Calculated properties

the aqueous reaction H2O + SiF(OH)2(OSiF3) → SiF3(OH) + SiF(OH)3, undissociated molecules at 1 mol/L in pure water, no explicit solvent
functional: r2SCAN-D4/SMD//B3LYP-D4
remark: checked against only a few measurements
free energy of reaction ΔG$_r$ (T = 25 °C): -4.2 kJ mol⁻¹

reaction HF + GeF$_3$(GeH$_3$) → GeF$_4$ + GeH$_4$ in aqueous solution, 1 M undissociated species in pure water, implicit solvent only
functional: ωB97M-V/C-PCM//B3LYP-D4
remark: checked against only a few measurements
free energy of reaction ΔG$_r$ (T = 25 °C): 25.0 kJ mol⁻¹

aqueous reaction HOOCCOOH + In(OH)2(OGa(OH)2(H2O))(H2O) → In(OH)2(OC(O)(C(O)(OH)))(H2O) + Ga(OH)3(H2O), 1 M undissociated species in pure water, implicit solvent only
functional: r2SCAN-D4/SMD//B3LYP-D4
remark: checked against only a few measurements
free energy of reaction ΔG$_r$ (T = 25 °C): -4.5 kJ mol⁻¹

reaction HF + GeHF$_2$(SiH$_3$) → GeHF$_3$ + SiH$_4$ in aqueous solution, 1 M undissociated species in pure water, implicit solvent only
functional: PBE0-D3(BJ)/SMD//B3LYP-D4
remark: checked against only a few measurements; the continuum hydrates HF too weakly
free energy of reaction ΔG$_r$ (T = 25 °C): -32.7 kJ mol⁻¹

reaction H$_2$O + Si(OH)$_2$(NHSiH$_3$)$_2$ → SiH$_3$(NH$_2$) + Si(OH)$_3$(NHSiH$_3$) in aqueous solution, 1 M undissociated species in pure water, implicit solvent only
functional: PBE0-D3(BJ)/SMD//B3LYP-D4
remark: checked against only a few measurements
free energy of reaction ΔG$_r$ (T = 25 °C): -32.6 kJ mol⁻¹

reaction SiF$_2$(GeH$_3$)$_2$ + H$_2$O$_2$ → SiF$_2$(GeH$_3$)(OGeH$_3$) + H$_2$O in aqueous solution, 1 M undissociated species in pure water, implicit solvent only
functional: PBE0-D3(BJ)/SMD//B3LYP-D4
remark: checked against only a few measurements
free energy of reaction ΔG$_r$ (T = 25 °C): -454.5 kJ mol⁻¹

the aqueous reaction Si(OH)(CH3)3 + HF → CH4 + SiF(OH)(CH3)2, undissociated molecules at 1 mol/L in pure water, no explicit solvent
functional: PBE0-D3(BJ)/SMD//B3LYP-D4
remark: checked against only a few measurements; the continuum hydrates HF too weakly
free energy of reaction ΔG$_r$ (T = 25 °C): -140.6 kJ mol⁻¹

forward reaction of the aqueous equilibrium HCl + [In(OH)$_3$(NH$_2$)]⁻ ⇌ NH$_3$ + [InCl(OH)$_3$]⁻, 1 M undissociated species in pure water, implicit solvent only
functional: r2SCAN-D4/SMD//B3LYP-D4
remark: checked against only a few measurements
free energy of reaction ΔG$_r$ (T = 25 °C): -146.5 kJ mol⁻¹

aqueous reaction HF + H16Ge10O2 (SMILES [OH][Ge]1([OH])[GeH]2[GeH2][GeH]3[GeH2][GeH]([GeH2]2)[GeH2][GeH]1[GeH2]3) → H17FGe10O2 (SMILES [OH][Ge]([OH])([F])[GeH]1[GeH2][GeH]2[GeH2][GeH2][GeH2][GeH]([GeH2]2)[GeH2]1), 1 M undissociated species in pure water, implicit solvent only
functional: ωB97M-V/SMD//B3LYP-D4
remark: checked against only a few measurements; the continuum hydrates HF too weakly
free energy of reaction ΔG$_r$ (T = 25 °C): -12.5 kJ mol⁻¹
electronic reaction energy: -46.9 kJ mol⁻¹

reaction Si(CH$_3$)(OSiH$_3$)$_3$ + H$_2$O$_2$ → Si(CH$_3$)(OOH)(OSiH$_3$)$_2$ + SiH$_3$(OH) in aqueous solution, 1 M undissociated species in pure water, implicit solvent only
functional: r2SCAN-D4/SMD//B3LYP-D4
remark: checked against only a few measurements
free energy of reaction ΔG$_r$ (T = 25 °C): 25.3 kJ mol⁻¹

the aqueous reaction H3PO4 + Sn(OH)2(CH3)(OSn(OH)3) → Sn(OH)3(OP(O)(OH)2) + Sn(OH)3(CH3), undissociated molecules at 1 mol/L in pure water, no explicit solvent
functional: ωB97M-V/C-PCM//B3LYP-D4
remark: checked against only a few measurements
free energy of reaction ΔG$_r$ (T = 25 °C): -0.7 kJ mol⁻¹

reaction H$_2$O + GeH$_4$ → H$_2$ + GeH$_3$(OH) in aqueous solution, 1 M undissociated species in pure water, implicit solvent only
functional: r2SCAN-D4/SMD//B3LYP-D4
remark: checked against only a few measurements
free energy of reaction ΔG$_r$ (T = 25 °C): -1.9 kJ mol⁻¹

reaction SiHF$_2$(GeH$_3$) + H$_2$O$_2$ → H$_2$O + SiF$_2$(OH)(GeH$_3$) in aqueous solution, 1 M undissociated species in pure water, implicit solvent only
functional: ωB97M-V/C-PCM//B3LYP-D4
remark: checked against only a few measurements
free energy of reaction ΔG$_r$ (T = 25 °C): -450.2 kJ mol⁻¹

solution reaction HCl + V(O)(OH)$_2$(OV(O)(OH)$_2$) → V(O)Cl(OH)$_2$ + V(O)(OH)$_3$ (solvent: water), 1 M undissociated species in pure water, implicit solvent only
functional: DLPNO-CCSD(T)/CBS//B3LYP-D4 plus ωB97M-V/SMD solvation
remark: checked against only a few measurements; a large T1 diagnostic
free energy of reaction ΔG$_r$ (T = 25 °C): -12.7 kJ mol⁻¹

the aqueous reaction H3PO4 + Si(OH)(OSiH3)3 → H2O + Si(OSiH3)3(OP(O)(OH)2), undissociated molecules at 1 mol/L in pure water, no explicit solvent
functional: r2SCAN-D4/SMD//B3LYP-D4
remark: checked against only a few measurements
free energy of reaction ΔG$_r$ (T = 25 °C): 9.1 kJ mol⁻¹

reaction HCl + Zr(OH)$_3$(OZrF$_3$) → ZrF$_3$Cl + Zr(OH)$_4$ in aqueous solution, 1 M undissociated species in pure water, implicit solvent only
functional: PBE0-D3(BJ)/SMD//B3LYP-D4
remark: checked against only a few measurements
free energy of reaction ΔG$_r$ (T = 25 °C): -5.3 kJ mol⁻¹

reaction HF + SiH$_2$F(SiH$_3$) → SiH$_2$F$_2$ + SiH$_4$ in aqueous solution, 1 M undissociated species in pure water, implicit solvent only
functional: ωB97M-V/SMD//B3LYP-D4
remark: checked against only a few measurements; the continuum hydrates HF too weakly
free energy of reaction ΔG$_r$ (T = 25 °C): -147.7 kJ mol⁻¹
electronic reaction energy: -142.9 kJ mol⁻¹

reaction CH$_3$C(O)OOH + Ge(SiH$_3$)$_3$(SiH$_2$OH) → CH$_3$COOH + Ge(SiH$_3$)$_3$(OSiH$_2$OH) in aqueous solution, 1 M undissociated species in pure water, implicit solvent only
functional: DLPNO-CCSD(T)/CBS//B3LYP-D4 plus ωB97M-V/SMD solvation
remark: checked against only a few measurements
free energy of reaction ΔG$_r$ (T = 25 °C): -438.0 kJ mol⁻¹

the aqueous reaction HF + SiH(OH)2(SiH3) → SiHF(OH)2 + SiH4, undissociated molecules at 1 mol/L in pure water, no explicit solvent
functional: DLPNO-CCSD(T)/CBS//B3LYP-D4 plus ωB97M-V/SMD solvation
remark: checked against only a few measurements; the continuum hydrates HF too weakly
free energy of reaction ΔG$_r$ (T = 25 °C): -164.0 kJ mol⁻¹

reaction H$_2$O + SiBr(SiH$_3$)$_3$ → HBr + Si(OH)(SiH$_3$)$_3$ in aqueous solution, 1 M undissociated species in pure water, implicit solvent only
functional: ωB97M-V/SMD//B3LYP-D4
remark: checked against only a few measurements
free energy of reaction ΔG$_r$ (T = 25 °C): 26.5 kJ mol⁻¹
electronic reaction energy: 43.5 kJ mol⁻¹

solution reaction HF + Si(OH)$_3$(OSiF$_2$(OH)) → SiF$_3$(OH) + Si(OH)$_4$ (solvent: water), 1 M undissociated species in pure water, implicit solvent only
functional: ωB97M-V/C-PCM//B3LYP-D4
remark: checked against only a few measurements
free energy of reaction ΔG$_r$ (T = 25 °C): -18.9 kJ mol⁻¹

aqueous reaction HF + H14Si9 (SMILES [SiH2]1[SiH]2[SiH2][SiH]3[SiH2][SiH]1[SiH2][SiH]3[SiH2]2) → H15FSi9 (SMILES F[SiH]1[SiH2][SiH]2[SiH2][SiH]([SiH3])[SiH2][SiH]1[SiH2]2), 1 M undissociated species in pure water, implicit solvent only
functional: ωB97M-V/C-PCM//B3LYP-D4
remark: checked against only a few measurements
free energy of reaction ΔG$_r$ (T = 25 °C): -68.0 kJ mol⁻¹

reaction Si(NH$_2$)$_4$ + H$_2$O → NH$_3$ + Si(OH)(NH$_2$)$_3$ in aqueous solution, 1 M undissociated species in pure water, implicit solvent only
functional: PBE0-D3(BJ)/SMD//B3LYP-D4
remark: checked against only a few measurements
free energy of reaction ΔG$_r$ (T = 25 °C): -48.8 kJ mol⁻¹

aqueous reaction H2O2 + H14OSi9 (SMILES O[Si]12[SiH2][SiH]3[SiH2][SiH]([SiH2][SiH]1[SiH2]3)[SiH2]2) → H2O + H14O2Si9 (SMILES O[Si]12O[SiH]3[SiH2][SiH]([SiH2][SiH]([SiH2]3)[SiH2]1)[SiH2]2), 1 M undissociated species in pure water, implicit solvent only
functional: LC-ωPBE-D3(BJ)/SMD//B3LYP-D4
remark: checked against only a few measurements
free energy of reaction ΔG$_r$ (T = 25 °C): -498.4 kJ mol⁻¹